| Crystal | Symmetry | System | Theory | Remark | Result |
|---|---|---|---|---|---|
| neutral He atom interacting with a neutral Rh atom in vacuum | - | lowest potential curve found, separated-atom asymptote set to zero | scalar-relativistic ωB97M-V | not checked against measurements | interatomic potential energy U(r) at r = 0.07 Å 10564.8 eV; interatomic potential energy U(r) at r = 0.1 Å 6144.0 eV; interatomic potential energy U(r) at r = 0.125 Å 4239.2 eV; interatomic potential energy U(r) at r = 0.15 Å 3070.2 eV; interatomic potential energy U(r) at r = 0.2 Å 1799.7 eV; interatomic potential energy U(r) at r = 0.25 Å 1169.4 eV |
| gas-phase DI channel e⁻ + InFI → 2e⁻ + InF⁺ + I | - | - | ωB97M-V//ωB97X-D3(BJ) | not checked against measurements | thermodynamic threshold energy at 0 K 10.66 eV |
| otherwise H-covered Si(001)-2×1 with its in-plane lattice constant strained by −3.0% | - | reaction Cl* + H* → HCl(g) (recombinative desorption) at neighbouring atoms of two dimers in one row (Si-Cl and Si-H), surface supercell of 2.22 nm² | HSE06-D3(BJ)//r²SCAN+rVV10 with a ωB97M-V cluster correction | r2SCAN+rVV10 missed its lab check on barriers; a state with two lone dangling bonds may have a lower, spin-polarized form; the saddle may be that of another motion | activation energy 3.11 eV; activation energy of the reverse reaction starting from the adsorbed products 0.01 eV |
| α-aluminium oxide | R-3c | hydrogen interstitial (H_i), charge state +1, C1 symmetry | RPBE at r²SCAN's lattice | - | hydrogen–oxygen bond distance in the defect center 1.007 angstrom; H···O distance from the defect H atom to the nearest acceptor it points toward 1.706 angstrom |
| splitting of Si(OH)F2-OSi(OH)3 (model cluster for SiO2) at its Si–O bond by the HF2⁻ anion together with the NH4⁺ cation in aqueous medium | - | 3 additional explicit water molecules, 1 M preassociated etchant, associative pathway | ωB97M-V/SMD//B3LYP-D4 | this method missed its lab check; the change with temperature is unreliable | largest free energy barrier at 80 °C measured from the reactants or any preceding minimum 38.3 kJ/mol; lg(k/s⁻¹) per bond from Eyring theory at 80 °C and c(preassociated etchant) = 1 mol/L 7.2 |
| InGaZnO4 (amorphous, low density, 5.53 g/cm³) | - | O atom (bonded to 2 In and 2 Zn; 2.81 Å from the defect) at an O vacancy holding one H (charge -1; as H on metal; the missing O was bonded to 1 Ga and 2 Zn; nearest metals Ga at 1.8 Å, Zn at 2.1 Å, Zn at 2.6 Å, In at 2.9 Å and Ga at 3.1 Å) | r2SCAN | not checked against measurements; a learned potential made the glass; the structure isn't a minimum in HSE06; it may ionize in a larger cell; metals trap two of the electrons, and in HSE06 such forms are almost never as stable as charge +1; includes a lasting rearrangement of the glass; without the cell's charged background, about 0.2 eV higher per unit of positive charge; with the core hole its sign may differ | ΔE_B(O 1s, initial state) with respect to the pristine-film O average 0.54 eV; initial-state contribution to the O 1s binding energy shift, referenced to the same atom with no defect present 0.02 eV |
| SnO2 (P42/mnm) with Nb on 6.25% of the Sn sites (1.7×10²¹ cm⁻³) | - | periodic array of neutral dopants, at the undoped r2SCAN lattice, no spin-orbit coupling | LAK on r²SCAN geometries | the same calculation in HSE06 missed its lab check; dopant states pin the Fermi level, so the carrier count is an estimate | cc component of the optical mass tensor for undoped host bands rigidly filled to the same electron density 0.250 m_0; optical effective mass perpendicular to the c axis (undoped host, rigid bands, same electron concentration) 0.301 m_0 |
| CO2 adsorbed on the Si-terminated CoSi2(111) surface | - | - | rev-vdW-DF2 | - | shortest O-Si distance (adsorbate O, surface Si) 1.83 angstrom; shortest C-Co distance (adsorbate C, surface Co) 1.87 angstrom; shortest C-Si distance (adsorbate C, surface Si) 2.29 angstrom; internal O-C bond length of the adsorbate 1.31 angstrom |
| gaseous Co(tmeda)Cl2 | - | tmeda: tetramethylethylenediamine | ωB97M-V//ωB97X-D3(BJ) | - | ground-state multiplicity 4 |
| Si(CH3)3(N(CH3)2) adsorbed on Mo(110) | - | - | optB88-vdW//rev-vdW-DF2 | the same calculation in rev-vdW-DF2 missed its lab check on binding energies | ΔG of adsorption at 200 °C and a pressure of 10 Pa, harmonic adsorbate model 0.22 eV; ΔG of adsorption at 300 °C and a pressure of 10 Pa, harmonic adsorbate model 0.51 eV; ΔG of adsorption at 400 °C and a pressure of 10 Pa, harmonic adsorbate model 0.80 eV |
| gas-phase reaction SMe → S + Me | - | - | a collision-limit estimate on CCSD(T)//PBE0-D3(BJ) | not checked against measurements | log10(k∞,max/s⁻¹) at 200 °C -16.2; log10(k∞,max/s⁻¹) at 300 °C -10.5; log10(k∞,max/s⁻¹) at 400 °C -6.5 |
| pristine tetragonal SrTiO3(001) with TiO2 termination | - | etch step COF2(g) → COF (on 1 O and 1 Ti) + F (on 1 Ti) (COF2 breaking its C-F bond), cell area 1.21 nm² | r²SCAN+rVV10 | not checked against measurements | product energy with respect to the separated reactants -2.99 eV |
| the aqueous cleavage of the Ge-Si bond of Ge(OSiH3)(SiH3)2-SiH3 (a cluster model of SiGe under its native oxide) by OH⁻ | - | 3 further explicit waters, etchant at 1 mol/L, associative path | r²SCAN-D4/SMD//B3LYP-D4 | this method missed its lab check | reactant-complex free energy at 25 °C, referenced to the free reactants 30.3 kJ/mol; Gibbs energy change from the separated reactants to the first intermediate (adduct) at 25 °C 16.2 kJ/mol; free energy of intermediate 2, with the bond cleaved and a new group on the centre, relative to the isolated reactants at 25 °C 88.2 kJ/mol; free energy of the third activated complex (H transfer) relative to the sum of the individual reactant free energies at 25 °C 77.9 kJ/mol; ΔG of the product complex vs. separated reactants (25 °C) -5.6 kJ/mol |
| gas-phase reaction Si(CH3)3(NHSi(CH3)3) + Si(NH2)4 → Si(CH3)3(NHSi(NH2)3) + Si(CH3)3(NH2) | - | second reactant: a molecular model of an amino group; surface modeled: silicon nitride | ωB97M-V//ωB97X-D3(BJ) | - | Eckart tunneling correction factor for the highest transition state at 100 °C 1.1; Eckart tunneling correction factor for the highest transition state at 200 °C 1.1; Eckart tunneling correction factor for the highest transition state at 300 °C 1; Eckart tunneling correction factor for the highest transition state at 400 °C 1 |
| Si27C18O45H54 model of porous organosilicate glass (SiCOH) with two methyls for every three silicon atoms | - | one Xe atom, transition state with closest guest–host pair Xe···H at 3.04 Å, in one cell's bottleneck centred 2.52 Å from the nearest atom of the glass without the guest | r²SCAN+rVV10 | the glass is a bond-switching model; the top is approximate, as no saddle converged | ω_harm of the guest (highest mode, fixed host) 40 cm⁻¹; rigid-host harmonic frequency ω of guest mode 2 (in descending order of frequency) 40 cm⁻¹ |
| α-cristobalite SiO2 (101) with silanol number α_OH = 4.9 nm⁻² (single silanols) | - | N atom (in C6H14NSi; bonded to 2 C and Si; accepting an H bond from O) of the adsorbed product of the step O-H* + SiMe3(NC4H8) → O-SiMe2(NC4H8)* + CH4, at a coverage of 0.61/nm² | r²SCAN on r²SCAN+rVV10 geometries | the product may have lower forms | ground-state partial charge on N from Bader analysis -1.48 e; q_Bader(N) with the core hole (hole charge included) -1.31 e; Bader electrons gained by the adsorbate upon core-hole creation (overestimates the charge transfer) 0.14 |
| monoclinic hafnium dioxide | P21/c | ruthenium on the hafnium site (RuHf), net magnetization 2 μB (q = 0), 1 μB (q = -1) | HISS | such barriers missed their lab check, and real ones can be far lower | non-radiative electron-capture barrier by Marcus theory, starting from charge state 0 1.73 eV |
| In2O3 in the amorphous phase | - | O atom (bonded to 4 In; 3.51 Å from the defect) at interstitial H (charge -1; as H on metal; nearest metals In at 1.8 Å, In at 2.2 Å, In at 2.8 Å, In at 3.4 Å and In at 3.5 Å) | r2SCAN | not checked against measurements; a learned potential made the glass; usually not the lowest form at this charge; without the cell's charged background, about 0.2 eV higher per unit of positive charge; with the core hole its sign may differ | ΔE_B(O 1s, initial state) with respect to the pristine-film O average -0.37 eV; initial-state contribution to the O 1s binding energy shift, referenced to the same atom with no defect present -0.01 eV |
| CuAu-ordered Ga0.5Al0.5As | - | tantalum on the gallium site (TaGa), ordered phase of the alloy, optimal growth conditions for incorporation, chemical potentials of -0.93 eV (Ta) and -0.57 eV (Ga) relative to their elemental references | r²SCAN with HSE06 band edges | the defect may not keep this charge in a larger cell; not checked against measurements | defect formation energy at the valence band maximum (q = -2) 7.37 eV |
| reaction of CH3C(O)OOH with SiH(OH)3 in water to give CH3COOH and Si(OH)4 | - | undissociated solutes at 1 mol L⁻¹ in pure water, no explicit solvent molecules | ωB97M-V/C-PCM//B3LYP-D4 | checked against only a few measurements | ΔG_rxn at 25 °C -444.7 kJ/mol |
| the aqueous cleavage of the Ge-H bond of GeH(GeH3)2-H (a cluster model of germanium) by HF2⁻ | - | no further explicit waters, etchant at 1 mol/L, direct path with no adduct | ωB97M-V/SMD//B3LYP-D4 | this method missed its lab check; the change with temperature is unreliable; with so few waters the separated reactants lie too high, so the etchant seems too reactive; ωB97M-V's barriers for Ge and SiGe are far above those from measured etch rates | largest free energy barrier at 80 °C measured from the reactants or any preceding minimum 131.7 kJ/mol; log10 of the Eyring rate constant per bond (s⁻¹) at 80 °C and 1 M etchant -6.6 |
| reaction Ti(N(CH3)2)4* → Ti(N(CH3)2)3* + N(CH3)2* on Si-terminated TiSi(210) (axes b < c < a) | - | - | optB88-vdW//rev-vdW-DF2 | the same calculation in rev-vdW-DF2 missed its lab check; the barrier may be too low, as DFT didn't follow the whole path; the top lies below the separated reactants or products | reaction barrier measured from the adsorbed reactant -0.02 eV; transition-state energy relative to the gas-phase reactant -2.08 eV |
| amorphous mixed oxide of indium, gallium and zinc in the atomic proportions 10:1:1 | - | O atom (bonded to 4 In; 2.60 Å from the defect) at an O vacancy holding one H (charge -1; as H on metal; the missing O was bonded to 4 In; nearest metals In at 2.2 Å, In at 2.2 Å, In at 2.2 Å, In at 2.3 Å and In at 3.6 Å) | LAK on r²SCAN geometries | such values missed their lab check; a learned potential made the glass; it may ionize in a larger cell; metals trap two of the electrons, and in HSE06 such forms are almost never as stable as charge +1 | ¹⁷O quadrupole coupling C_Q (eQV_zz/h) -2.27 MHz |
| dissociation step *SiHOH → *OH + *SiH on the (0001) facet of Ru | - | - | harmonic transition-state theory on optB88-vdW//rev-vdW-DF2 | the same calculation in rev-vdW-DF2 missed its lab check on barriers; a bond is so stretched that an adsorbate may be little more than its pieces; the barrier may be far too high, as the path may not begin at the reactant's lowest pose | 200 °C forward rate constant, log10(k/s⁻¹) -2.1; 300 °C forward rate constant, log10(k/s⁻¹) 0.4; 400 °C forward rate constant, log10(k/s⁻¹) 2.1 |